First-principles data

1. tungsten mononitride in Pm-3m, #221, Br diffusing interstitially, stable configuration: substitutional Br on the N sublattice plus the ejected N atom: r²SCAN+rVV10 + harmonic transition-state theory on rescaled r²SCAN geometries and vibrations (remark: not checked against measurements; the lowest interstitial has a host atom off its site, which may take a high barrier to reach; in the undisturbed crystal it would dissolve less, bind to vacancies much more strongly and perhaps move faster; the small cell strains the interstitial, raising its energy; one saddle of the network is mostly a move of host atoms, with an assumed prefactor; a lower path may have been missed; most of the impurity would be trapped at vacancies, so a measured diffusivity would be lower) log10 of the diffusivity in m²/s (100 °C) -76.2, log10 of the diffusivity in m²/s (400 °C) -45.9, log10 of the diffusivity in m²/s (800 °C) -31.9, activation energy of diffusion (Arrhenius slope at 400 °C) 5.03 eV, log10 of the diffusion prefactor D0 in m²/s (400 °C) -8.3
2. initially bare c-TaN(100), with 7.8 N per nm² each exchanged for 2 O, removal of one surface atom as NO(g), 0.77 nm² supercell: r²SCAN+rVV10 (remark: not checked against measurements; a rebuilt layer, which a real surface needn't reach; an upper bound; r2SCAN+rVV10's magnetism here may be an artefact; the slab may be too thin; the starting surface has a lower form) removal energy (at the easiest site found, with any ligands taken from the surface) 9.40 eV
3. elemental silicon, interstitial Cl atom, charge 0, spin 1/2, about C2 symmetry, nucleus: Si with 4 Si at 2.34 to 2.36 Å, 5.43 Å from the atom with the most spin, mean of 2 alike: HSE06 (remark: the cell is far too small for this state; sensitive to the k-mesh) net spin on the atom (in its Voronoi cell) 0.009 electrons, net s spin on the atom (in its PAW sphere) 0.002 electrons, net p spin on the atom (in its PAW sphere) 0.002 electrons
4. gas-phase oxidative addition Ru(C2H5)Cp(CO) + PH3 → RuH(C2H5)(PH2)Cp(CO): ωB97X-D3(BJ) reaction entropy at 298 K and 1 bar -158.1 J/(mol K), zero-point contribution to the reaction enthalpy 13.5 kJ/mol
5. oxygen-vacancy–hydrogen complex near the interface of o-Hf0.5Zr0.5O2(100) grown on a-SiO2, a-SiO2 side of interface 1, d = 1.9 Å: r2SCAN (remark: one site in one model; the passivant doesn't stay bonded at the defect; not checked against measurements) binding energy (positive if bound) relative to interstitial H 2.8 Å into the amorphous SiO2 (Fermi level at mid-gap of orthorhombic Hf0.5Zr0.5O2) 0.98 eV
6. wurtzite AlN in P63mc, B on Al's site next to S on N's site, charge 0, spin 1/2, about Cs symmetry, nucleus: N with 1 B at 1.60 Å and 3 Al at 1.90 to 1.93 Å, 1.6 Å from the atom with the most spin, mean of 2 alike: r²SCAN on HSE06 geometries (remark: this charge is never the stable one; in a test radical the isotropic part was over 25% off the all-electron value) isotropic ¹⁴N hyperfine coupling a 18.5 MHz, axial ¹⁴N hyperfine coupling b (A∥ = a + 2b) 1.69 MHz
7. hafnium(IV) oxide in Pca21, #29, complex formed by a N dopant on an O site and a N dopant on an O site, charge +3, spin 1/2, on the O site with 3 Hf at a mean 2.10 Å and the O site with 4 Hf at a mean 2.18 Å, about C1 symmetry, nucleus: N with 1 N at 1.17 Å and 2 Hf at 2.21 to 2.24 Å, part of the defect, 1.17 Å from the atom with the most spin: HSE06 (remark: the electron may be partly the host's own) net p spin on the atom (in its PAW sphere) 0.192 electrons
8. [VF2(OH)(H2O)3] dissolved in water, oct., spin mult. 3: B3LYP-D4/C-PCM with no outer waters highest harmonic wavenumber 3835 cm-1
9. β-carborundum, complex formed by a P dopant on a Si site and an interstitial H atom, 3C polytype, charge +1, spin 1/2, about C3v symmetry, nucleus: C with 1 H at 1.09 Å and 3 Si at 1.86 Å, 2.82 Å from the atom with the most spin: HSE06 (remark: this charge is never the stable one) principal ¹³C hyperfine value (smallest in size) 32.8 MHz, principal ¹³C hyperfine value (middle in size) 32.8 MHz, principal ¹³C hyperfine value (largest in size) 51.5 MHz, core-polarization part of the isotropic ¹³C hyperfine coupling -6.15 MHz
10. Ge dangling bond with two Ge and one O back bonds near the Ge(001)/Al2O3 interface, 0.3 Å into the Ge from interface 2, the lower (001) face of Ge against Al2O3, total charge 0, reaction: Ge-H + H′2 → Ge-H′ + HH′: r²SCAN+rVV10 + transition-state theory with a kT/h prefactor (remark: one path at one site in one model; more than one step, with one saddle converged; not checked against measurements) log10 of the zero-point-corrected forward rate per second (at 125 °C) -7.6, log10 of the zero-point-corrected forward rate per second (at 400 °C) 1.0, log10 of the zero-point-corrected reverse rate per second (at 125 °C) -7.6, log10 of the zero-point-corrected reverse rate per second (at 400 °C) 1.0
11. hydrolysis of SiH2(GeH3)–OH (a cluster mimicking SiGe) at the Si–O bond promoted by H3PO4(aq), associative attack at 1 molar etchant, with 3 more water molecules included explicitly: LC-ωPBE-D3(BJ)/SMD//B3LYP-D4 (remark: this method missed its lab check; in ωB97M-V/SMD it lies below a neighboring minimum, so is no barrier from that side) Gibbs energy of the first transition state relative to the separated reactants (Si-O forms and H transfer, 25 °C) 43.5 kJ/mol, Gibbs energy of the second transition state relative to the separated reactants (Si-O breaks and H transfer, 25 °C) 49.2 kJ/mol
12. zinc monoselenide, Se vacancy defect, μ_tot(q = +1) = 1 μB, μ_tot(q = 0) = 0 μB: DD-r²SCAN (remark: one charge is never the lowest (negative U); one vibration describes it poorly; such values missed their lab check) effective phonon energy (charge +1, along the +1/0 configuration coordinate) 8 meV, Huang Rhys factor (charge 0, from the geometry of charge +1) 100, effective phonon energy (charge 0, along the +1/0 configuration coordinate) 13 meV, emission width at 0 K (electron capture at charge +1) 0.19 eV
13. amorphous Si2N2O, reaction Si-O + H2S → Si-SH + H-O of one molecule with one Si-O bond, at one 1.63 Å bond picked for a low transition state, with the attacked Si bonded to 3 O and 1 N, and the leaving O to 2 Si at an angle of 122° to the bond: PBE0-D3(BJ) on r²SCAN+rVV10 geometries (remark: the same calculation in r2SCAN+rVV10 missed its lab check on reaction energies; a learned potential made the glass; the attacked bond doesn't fully break) reaction energy (from the free gas and the empty glass, negative if favourable) 0.07 eV
14. Sr-deficient perovskite SrZrO3 with 1 Sr-site vacancy and 2 Sr-site Bi per 8 f.u., most favorable arrangement found, cell and ions relaxed, space group Pm, pseudo-cubic axes with a ≤ b ≤ c, monodomain fixed-strain response at 0 K: LDA (remark: not checked against measurements; the cell is polar, so this may be a frozen ferroelectric's response) permittivity between fields of ±1 MV/cm (along a) 46.1, polarization induced by 1 MV/cm (along a) 3.99 μC/cm², energy density stored at 1 MV/cm (along a) 1.99 J/cm³
15. aqueous-phase scission of the Si-N linkage of the cluster Si(NH2)(OH)2-NH2 (model for Si3N4) by HO2⁻, keeping the anion's O-O bond unbroken, associative attack at 1 molar etchant, with 3 more water molecules included explicitly: ωB97M-V/SMD//B3LYP-D4 (remark: this method missed its lab check; ωB97M-V's Si-N barriers are far below those from measured etch rates) gas-phase electronic part of the Gibbs energy barrier at 25 °C -96.2 kJ/mol, continuum solvation part of the Gibbs energy barrier at 25 °C 63.6 kJ/mol, zero-point part of the Gibbs energy barrier at 25 °C 9.6 kJ/mol, thermal enthalpy part of the Gibbs energy barrier at 25 °C -5.1 kJ/mol, entropic (-TΔS) part of the Gibbs energy barrier at 25 °C 61.0 kJ/mol
16. β-trisilicon tetranitride, complex formed by a C dopant on a Si site and a Ti dopant on a Si site, charge +1, spin 1/2, about C1 symmetry, nucleus: N with 2 Si at 1.72 Å, with the most spin: r²SCAN on HSE06 geometries quadrupole coupling eQVzz/h of ¹⁴N 4.91 MHz, net spin on the atom (in its Voronoi cell) 0.753 electrons
17. MgZnO2(Pmc21):Nb_Zn 6.25%, 1.3×10²¹ cm⁻³, ordered-alloy model without spin-orbit coupling, periodic arrangement of neutral dopant atoms, undoped bulk r2SCAN cell dimensions: HSE06 on r²SCAN geometries (remark: not checked against measurements; one dopant per cell can't show mixed charge states) number of free electrons per dopant 1
18. a-InGaZnO4 dosed with 0.9 HBr per nm², starting from the bare surface, recoil ejection of Br from the surface, T = 0 K, cell area A = 1.16 nm², E_recoil = 4.507 eV, outward and ⊥ surface, outermost Br bound to 2 substrate Zn atoms, single trajectory: r²SCAN molecular dynamics (remark: the fragment may still share charge with the slab where its flight was stopped; a learned potential made the glass) greatest force pulling the Br back 1.96 eV/Å, rise of the Br at the greatest force 0.79 Å, angle of its flight from the normal (as the Br comes clear) 6 degrees, kinetic energy of its lateral motion (as the Br comes clear) 0.01 eV, kinetic energy of the slab (as the Br comes clear) 0.32 eV, largest displacement in the slab (as the Br comes clear) 0.55 Å
19. CH2C(CH2)N(ads) → CH2CN(ads) + CH2(ads) on NiSi(111) (Ni/Si termination, Ni precoverage 2.6 nm⁻²), supercell area of 1.16 nm²: optB88-vdW//rev-vdW-DF2 (remark: the same calculation in rev-vdW-DF2 missed its lab check on clean surfaces' barriers; the barrier may be too low, as DFT didn't follow the whole path) activation barrier from the adsorbed reactant 1.50 eV, reverse activation barrier from the separately adsorbed products 1.28 eV, energy of the transition state less that on the clean surface, both relative to the gas 0.31 eV
20. bare (10-10) facet of hexagonal wurtzite ZnO, C atom (in C2H6N; bonded to 3 H and N; C-N 1.45 Å) of the adsorbed product of the step Hf(NMe2)4 → Hf(NMe2)3* + NMe2*, at a coverage of 0.75/nm²: HSE06 ΔSCF on r²SCAN+rVV10 geometries (remark: not checked against measurements; the product may have lower forms) core-level C 1s binding-energy shift (relative to C bonded to 3 H and N in gaseous Hf(NMe2)4, a mean over 8 such atoms) -1.09 eV
21. on Rh(211), the step BH2OC(CH3)(CHC(CH3)(O))(a) → acac(a) + BH2(a), acac: acetylacetonate: harmonic transition-state theory on RPBE//rev-vdW-DF2 (remark: a lower, chelated state may have been missed) log10 of the forward rate constant in s⁻¹ (200 °C) 6.4, log10 of the forward rate constant in s⁻¹ (300 °C) 7.6, log10 of the forward rate constant in s⁻¹ (400 °C) 8.5
22. inward transport of atomic phosphorus at the CoSi2 (111) facet terminated by silicon, P coverage 2.0 atoms/nm², from the most stable surface site to the most stable subsurface site up to 2.58 Å deep: RPBE + harmonic transition-state theory on rescaled rev-vdW-DF2 geometries and vibrations (remark: not checked against measurements; the thin clean slab is slightly more stable with its upper planes slid; the saddle leads to a state with a displaced host atom) log10 of the rate constant in s⁻¹ (200 °C) -21.2, log10 of the rate constant in s⁻¹ (300 °C) -15.3, log10 of the rate constant in s⁻¹ (400 °C) -11.2
23. reaction AlH(CH3)2* → AlH(CH3)* + CH3* on Al-terminated RuAl(100) precovered with 1.9 chd per nm², 1.61 nm² cell, chd: 1,3-cyclohexadiene: optB88-vdW//rev-vdW-DF2 (remark: this method puts whole depositions too far uphill) reaction energy (each species adsorbed separately) 0.38 eV
24. hydrogen interstitial (H_i) in a-In-Ga-Mg-O with In:Ga:Mg = 1:1:1, S1 (154-atom structural model): HISS (remark: a learned potential made the glass; the activation energy is too high, to judge by measurements on In-Ga-Zn oxides; corrected for the glass's own relaxation) long-range migration barrier from the deepest site (charge +1) 1.77 eV
25. a single In adatom on Au(111): r²SCAN+rVV10 (remark: this method missed its lab check on metal adatoms) adsorption energy from the free atom (negative if bound) -2.970 eV
26. aqueous cleavage of the Si-C bond of Si(OH)3-C2H5 (a cluster model of a low-k film, as made or after a plasma) by HF2⁻, associative attack at 1 molar etchant, with 3 more water molecules included explicitly: ωB97M-V/SMD//B3LYP-D4 (remark: this method missed its lab check) gas-phase electronic part of the Gibbs energy barrier at 25 °C 45.9 kJ/mol, continuum solvation part of the Gibbs energy barrier at 25 °C 47.6 kJ/mol, zero-point part of the Gibbs energy barrier at 25 °C 7.5 kJ/mol, thermal enthalpy part of the Gibbs energy barrier at 25 °C -1.1 kJ/mol, entropic (-TΔS) part of the Gibbs energy barrier at 25 °C 56.1 kJ/mol
27. monolayer of MoS2 with S replaced by F at 2.9 per nm², recoil ejection of MoF from the surface, 11.29 eV recoil along the outward surface normal applied to MoF as a unit, bridging ligands included, 3 Mo-S, 2 Mo-F and 1 F-Mo surface bonds, Mo 1.51 Å beneath the topmost atom, 1.40 nm² supercell, T = 0 K, single MD trajectory, fragment taken as the kicked atoms with any ligands carried along, less any that detached: r²SCAN molecular dynamics magnetic moment within the departing fragment's atomic spheres (at 13.73 fs) 0.00 μB, magnetic moment within the departing fragment's atomic spheres (at 28.15 fs) 2.72 μB, magnetic moment within the departing fragment's atomic spheres (at 46.95 fs) 3.09 μB, magnetic moment within the departing fragment's atomic spheres (at 65.55 fs) 3.26 μB, magnetic moment within the departing fragment's atomic spheres (at 88.39 fs) 3.02 μB, magnetic moment within the departing fragment's atomic spheres (at 108.01 fs) 3.22 μB
28. amorphous oxide of In and Ga in the atomic ratio 1:5, Ga atom (bonded to 5 O at 1.83 to 2.05 Å), sample 7, generated by quenching, no defect introduced: LAK on r²SCAN geometries (remark: such values missed their lab check; a learned potential made the glass) quadrupole coupling C_Q of ⁷¹Ga 20.6 MHz
29. third transition state in the aqueous cleavage of the Si-N bond of Si(NH2)2-NH in the ring Si(NH2)2NH(SiH2NH)3 (a cluster model of silicon nitride) by H3PO4, 3 further explicit waters, etchant at 1 mol/L, associative path; at this point: Si-N breaks: B3LYP-D4/C-PCM Si-N distance (bond to the leaving group) 2.722 Å, magnitude of the imaginary frequency 80 cm-1
30. amorphous In-Ga-Zn oxide (In:Ga:Zn = 3:1:1), In atom (bonded to 4 O and 1 H; to 5 O without the defect; 1.77 Å from the defect) at an O vacancy holding one H (charge -1; as H on metal; the missing O was bonded to 2 In and 2 Zn; nearest metals Zn at 1.7 Å, In at 1.9 Å, Zn at 2.2 Å, In at 2.4 Å and Zn at 3.3 Å): r2SCAN (remark: such values missed their lab check, which had only other elements; a learned potential made the glass; it may ionize in a larger cell; metals trap two of the electrons, and in HSE06 such forms are almost never as stable as charge +1) quadrupole coupling C_Q of ¹¹⁵In 218 MHz, field-gradient asymmetry η 0.61
31. dimerized Ge(100) slab (2×1 reconstruction, one terminal H per dimer atom), band of the rock of CH3 bonded to C (mixed with the skeletal bend at N bonded to two C and Hf; skeletal bend at Hf bonded to Ge and three N; the 3rd highest in wavenumber of 3 such; 2 modes per cell) at the reacting site after the step Ge-H* + Hf(NEtMe)4 → Ge-Hf(NEtMe)3* + HNEtMe, 1.3 nm² surface cell: PBEsol (remark: the product may have lower forms) harmonic wavenumber (intensity-weighted mean) 432 cm-1
32. an extra Sb atom in amorphous W39Si23N38, relaxed from the largest voids, mean over sites: PBEsol on r²SCAN geometries (remark: the same calculation in r2SCAN missed its lab check; a learned potential made the glass; the glass settled further at some sites; single hops understate the barrier to diffusion) barrier of the easiest single hop 2.05 eV, solution energy at the easiest hop's saddle (against bulk Sb) 3.01 eV